Task: estimate the LAK on r2SCAN geometries result for an O atom (bonded to 1 In, 1 Ga and 2 Zn at 1.89 to 2.26 Å) in low-density amorphous InGaZnO4 (4.75 g/cm³) (no defects, quench #2) (remark: such values missed their lab check; a learned potential made the glass).
Answer: C_Q(¹⁷O) -2.98 MHz

Task: estimate the r²SCAN result for polar Pca2₁ HfO2 containing Sr on 6.25% of cation sites together with compensating O-site vacancies on 3.12% of O sites (one Hf30Sr2O62 quasi-random supercell as a single-domain (111) film, equibiaxial strain of +2%, Voigt axes set with 1 on the long axis and 3 on the polarization vector counted from the fluorite structure) (remark: not checked against measurements; the polar phase is strongly distorted).
Answer: piezoelectric constant e33 -1.53 C/m², piezoelectric constant e31 -2.36 C/m², piezoelectric constant e32 -2.22 C/m², piezoelectric constant e15 -0.34 C/m² and piezoelectric constant e24 0.33 C/m²

Task: estimate the ωB97M-V/SMD//B3LYP-D4 result for the intermediate in the aqueous cleavage of the Si-H bond of SiH(SiH3)2-H (a cluster model of silicon) by F⁻ (2 further explicit waters, etchant at 1 mol/L, associative path; at this point: adduct).
Answer: Wiberg bond order (WBO) of the silicon–hydrogen bond to the leaving group 0.77, intrinsic atomic orbital (IAO) charge on the Si center 0.40 e, IAO charge on the leaving H -0.28 e and bond order (Wiberg) of the new Si–F linkage 0.25

Task: estimate the LDA result for ZrO2 with the monoclinic P21/c structure and dual cation substitution by La (3.12%) and Nb (3.12%) (fully relaxed Zr30LaNbO64 supercell, one special quasi-random structure) (remark: not checked against measurements).
Answer: shortest cell edge in the pseudocubic setting 5.097 angstrom, length of the middle pseudocubic axis 5.196 angstrom and long-axis lattice parameter of the pseudocubic cell 5.237 angstrom

Q: What does scalar-relativistic ωB97M-V give for an isolated neutral S–Hf atom pair (lowest potential curve found, separated-atom asymptote set to zero) (remark: not checked against measurements)?
A: The interaction energy at a separation of 0.6 Å is 865.8 eV, the interaction energy at a separation of 0.7 Å is 508.6 eV and the interaction energy at a separation of 0.8 Å is 314.3 eV.

Q: What does transition-state theory on RPBE//r2SCAN+rVV10 give for the reaction O-SiH2(NHtBu)* + NH3 → O-SiH2(NH2)* + tBuNH2 (co-reactant's ligand exchange; following O-H* + SiH2(NHtBu)2 → O-SiH2(NHtBu)* + tBuNH2; the grafted Si is bonded to one O of the surface) on α-cristobalite SiO2(101) surface with a single-silanol density of 4.9 nm⁻² (lateral cell area of 1.63 nm²) (remark: r2SCAN+rVV10 missed its lab check on barriers; a higher saddle may lie on the way; a lower path may exist; the products lie above the transition state)?
A: The common logarithm of the rate constant in s⁻¹ for the adsorbed reactant to cross the barrier at 300 °C is 1.1 and the common logarithm of the rate constant in s⁻¹ for the adsorbed reactant to cross the barrier at 400 °C is 2.6.

Task: estimate the r2SCAN+rVV10 result for Mo(110)-supported Ta6 cluster (non-reacted adsorption configuration) (remark: this method missed its lab check).
Answer: energy of the heaped or upright form less the flat-lying form 1.29 eV

Task: estimate the PBEsol result for rs-GaN with 8.33 cation% Yb (fully relaxed Ga44Yb4N48 supercell, one special quasi-random structure) (remark: not checked against measurements).
Answer: a-axis lattice parameter 4.278 angstrom

Q: What does PBE0-D3(BJ)/SMD//B3LYP-D4 give for aqueous Si-N acid hydrolysis of Si(NHSiH3)2(NH2)-NH2 (SiN cluster model) with H3O⁺ (3 additional explicit water molecules, 1 M etchant, associative mechanism) (remark: this method missed its lab check; in ωB97M-V/SMD it lies below a neighboring minimum, so is no barrier from that side)?
A: The Gibbs free energy change from the isolated reactants to the second transition state (hydrogen transfer) at 25 °C is -11.0 kJ mol⁻¹.

Task: estimate the r2SCAN+rVV10 result for Al-doped wurtzite Zn0.67Mg0.33O with Al on 4.17% of cation sites and charge-compensating vacancies on 2.08% of cation sites (fully relaxed Zn29Mg16Al2O48 supercell, one special quasi-random structure).
Answer: mean net Bader charge of Zn 1.28 e, mean net Bader charge of Mg 1.73 e, mean net Bader charge of Al 2.56 e and mean net Bader charge of O -1.46 e

Task: estimate the DLPNO-CCSD(T)/CBS//B3LYP-D4 plus ωB97M-V/SMD solvation result for the reaction of Si(OH)3(OCH2CH3) with HF in water to give CH3CH2OH and SiF(OH)3 (in pure water, 1 M undissociated molecules, continuum solvation only) (remark: checked against only a few measurements; the continuum hydrates HF too weakly).
Answer: Δ_rG(25 °C) -43.8 kJ mol⁻¹

Task: estimate the HSE06 on r2SCAN+rVV10 geometries result for monoclinic HfO2, space group P21/c (on a (111) polar-phase template at +1% epitaxial strain, each phase in its own minimum-energy orientation) (remark: not checked against measurements).
Answer: HOMO energy relative to the polar Pca2_1 film, anion-aligned -0.18 eV and conduction-band-minimum shift from the polar Pca21 film's value, anion-aligned -0.35 eV

Task: estimate the r2SCAN+rVV10 result for the etch step (*N)2(*NH)Ge(NH2) + HF(g) → (*N)2(*NH)GeF + NH3(g) (HF replacing NH2; Ge in place of the reacting Si atom) on β-Si3N4(0001) with a mixed termination of 6.0 NH2 nm⁻² and 6.0 NH nm⁻² (1.50 nm² slab model) (remark: not checked against measurements).
Answer: reactant adsorption energy (negative if bound) -0.81 eV, overall reaction energy (isolated reactants to isolated products) -0.65 eV, energy change on forming the adsorbed products from the separated reactants -0.99 eV and desorption energy of the gas-phase product 0.33 eV

Task: estimate the rev-vdW-DF2 result for the reaction Ni(Me-amd)2* → Ni(Me-amd)* + Me-amd* on Al/Ni-terminated NiAl(110) precovered with 4.9 CN per nm² (1.64 nm² cell, Me-amd: N,N'-dimethylacetamidinate) (remark: the saddle has no imaginary mode on a rigid slab; the barrier may be too low, as DFT didn't follow the whole path).
Answer: nickel-nitrogen distance in the activated complex (bond being broken) 3.18 angstrom and Q_ads^TS (Bader, net) -1.73 e

Task: estimate the B2GP-PLYP-D3(BJ)//ωB97X-D3(BJ) result for the gas-phase dissociative electron attachment e⁻ + iPr → CMe2 + H⁻ (parent molecule: isopropyl radical) (remark: not checked against measurements; a ground state's spin is unsure).
Answer: thermochemical onset at 0 K 3.92 eV

Q: What does rev-vdW-DF2 give for a (301)-oriented surface of CoSi (cobalt silicide) [P213] (outer planes as cut: Co/Si/Si/Si2 at depths of 0.0/0.3/0.4/0.6 Å) (remark: not checked against measurements)?
A: The surface energy γ (at mid-range chemical potentials) is 2.52 J/m², the surface energy γ (Si-poor limit) is 2.63 J/m² and the surface energy γ (Si-rich limit) is 2.41 J/m².

Q: What does detailed balance with unit sticking on rev-vdW-DF2 give for AlH2(dmap) adsorbed on Cu(111) (dmap: 1-dimethylamino-2-propoxide) (remark: this method missed its lab check on binding energies; some starts fell apart, so it may be short-lived)?
A: The log₁₀ of the desorption rate coefficient in s⁻¹ at 200 °C is 0.8, the log₁₀ of the desorption rate coefficient in s⁻¹ at 300 °C is 3.7 and the log₁₀ of the desorption rate coefficient in s⁻¹ at 400 °C is 5.7.

Q: What does r2SCAN+rVV10 give for an O atom (in H2O2; bonded to H and O, and to Ru of the surface) of reacted O3 (split into H2O2 (with H2 from the slab, on Ru) and O (on Ru)) on Ru(0001), with a full layer of H in fcc hollows (coverage 0.99 per nm²) (remark: other products may be lower)?
A: The oxygen–hydrogen bond length is 0.97 angstrom, the O–O bond length is 1.45 angstrom, the adsorbate–surface O–Ru bond length is 2.39 angstrom and the height z (z = 0 at the top heavy atom of the adsorbate-free surface) is 2.4 angstrom.

Task: estimate the PBEsol result for V2H (vanadium hydride) [I41/amd] (at the r2SCAN equilibrium geometry).
Answer: ballistic conductance per unit area across the (001) plane 0.795 ×10¹⁵ S/m², ballistic conductance per unit area across the (100) plane 1.10 ×10¹⁵ S/m², ballistic conductance per unit area across the (110) plane 1.04 ×10¹⁵ S/m², ballistic conductance per unit area across the (101) plane 0.960 ×10¹⁵ S/m² and ballistic conductance per unit area across the (111) plane 0.994 ×10¹⁵ S/m²

Q: What does HSE06 on r2SCAN+rVV10 geometries give for Pca2₁ Hf0.5Zr0.5O2 ((001) epitaxial film, +1% biaxial strain, alloy modeled by one Hf16Zr16O64 SQS) (remark: not checked against measurements)?
A: The computed bandgap is 5.71 eV.

Q: What does rev-vdW-DF2 give for the reaction 3/4 Mo3Si(s) + MoI4(g) → 1/4 Mo5Si3(s) + 2 MoI2(s) (remark: this method missed its lab check, putting depositions too far uphill)?
A: The electronic energy of reaction is -2.58 eV, the ΔG at 200 °C with each gas at 1 bar is -1.39 eV, the ΔG at 300 °C with each gas at 1 bar is -1.16 eV and the ΔG at 400 °C with each gas at 1 bar is -0.93 eV.

Q: What does LDA give for w-GaN with 33.3% Sc on the cation sublattice, ordered as complete columns parallel to c (fully relaxed Ga32Sc16N48 supercell, single-domain) (remark: not checked against measurements)?
A: The piezoelectric constant e33 is 1.65 C/m², the piezoelectric constant e31 is -0.54 C/m², the piezoelectric constant e15 is -0.30 C/m² and the e31,eff of a substrate-clamped thin film is -1.38 C/m².

Q: What does RPBE//rev-vdW-DF2 give for the reaction Si2H6* → SiH3SiH2* + H* on Si-terminated IrSi(011) (axes b < a < c) (remark: it probably has a faster way to split)?
A: The transition-state energy relative to the gas-phase reactant is 0.64 eV.

Task: estimate the r2SCAN+rVV10//rev-vdW-DF2 result for adsorbed HN(CH3)2 on Si–Ti-terminated C54-TiSi2(131) (lattice constants ordered a < b < c) (remark: the same calculation in rev-vdW-DF2 missed its lab check).
Answer: adsorption energy E_ads (negative = bound) -1.80 eV and formation energy taking CH4(g), NH3(g) and H2(g) as reference states 0.31 eV

Task: estimate the r2SCAN on HSE06 geometries result for a vacant carbon site (Vac_C) in 4H-SiC [P63mc] (4H polytype, charge -1, spin 1/2, on the quasi-cubic site of C, about Cs symmetry, nucleus: C with 4 Si at 1.88 to 1.89 Å, 4.79 Å from the atom with the most spin, mean of 2 alike).
Answer: Voronoi spin population of the atom 0.013 electrons

Q: What does r2SCAN on HSE06 geometries give for carbon incorporated on the oxygen sublattice (C_O) in α-Al2O3 [R-3c] (charge 0, spin 1, about C2 symmetry, nucleus: C with 4 Al at 1.94 to 2.09 Å, part of the defect and with the most spin) (remark: in a test radical the isotropic part was over 25% off the all-electron value)?
A: The ¹³C isotropic hyperfine parameter a_iso is 72.5 MHz and the dipolar ¹³C hyperfine coupling constant T (A∥ = a_iso + 2T) is -35.1 MHz.

Task: estimate the transition-state theory on r2SCAN+rVV10 result for the reaction Si-O + HCl → Si-Cl + H-O of one molecule with one Si-O bond in amorphous fluorinated silicon oxide (SiOF) with 7 at.% fluorine (simulation cell Si36F8O68) (attack on Si bonded to 3 O and 1 F, cleaving one typical 1.6 Å bond to O that bridges 2 Si at 136°) (remark: not checked against measurements; the glass is a bond-switching model; the highest of 2 saddles; no tunnelling or back reaction).
Answer: log10(A/s⁻¹) at 25 °C (ZPE term included in A) 12.6, intrinsic rate constant at 400 °C with the molecule in place at the bond (log10 of the value in s⁻¹) 6.7, log10 of the reaction rate per bond in s⁻¹ at 400 °C, in equilibrium with the gas at 1 bar -7.6, log10(A/s⁻¹) at 400 °C (ZPE term included in A) 12.6, intrinsic rate constant at 900 °C with the molecule in place at the bond (log10 of the value in s⁻¹) 9.2 and log10 of the reaction rate per bond in s⁻¹ at 900 °C, in equilibrium with the gas at 1 bar -2.2

Task: estimate the RPBE result for interstitial H at the coincidence interface of Si-terminated CoSi2(111) with N-terminated wurtzite AlN(000-1) (interfacial solute density of one atom per 1.10 nm², 9:13 surface cells in coincidence at 13.9°, AlN side strained by 0.7% and 0.7%) (remark: the same calculation in r2SCAN missed its lab check; an idealized interface, with no sites tried inside the AlN; the conductor would break within itself first).
Answer: Rice-Wang ΔW_sep per solute, solute retained on the cleaved CoSi2 surface (< 0 embrittling) 0.01 eV

Q: What does B2GP-PLYP-D3(BJ)//ωB97X-D3(BJ) give for the gas-phase ion-pair formation e⁻ + Zn(iPr) → Zn⁺ + iPr⁻ + e⁻ (remark: not checked against measurements)?
A: The thermochemical onset at 0 K is 9.94 eV.

Task: estimate the PBE0-D3(BJ) result for the gas-phase reaction GeH3(OtBu) → GeH2 + tBuOH (remark: not checked against measurements).
Answer: one-step enthalpy of the transition state relative to the reactants at 298 K 221.3 kJ mol⁻¹ and entropy of activation at 298 K and 1 bar (one step) 2 J/(mol K)

Task: estimate the ωB97M-V//ωB97X-D3(BJ) result for gaseous MoCpMe2 (name: (cyclopentadienyl)dimethylmolybdenum) (remark: not checked against measurements; a ground state's spin is unsure).
Answer: vertical ionization potential 6.97 eV, ionization energy (adiabatic) 6.22 eV, EA (vertical) 0.77 eV, electron affinity E(optimized neutral) − E(optimized anion) 0.87 eV and vertical electron detachment energy of the anion 0.90 eV

Q: What does CCSD(T)//ωB97X-D3(BJ) give for gaseous RuClBr3 (name: tribromochlororuthenium) (remark: not checked against measurements)?
A: The vertical ionization potential is 9.08 eV, the ionization energy (adiabatic) is 9.12 eV and the EA (vertical) is 2.97 eV.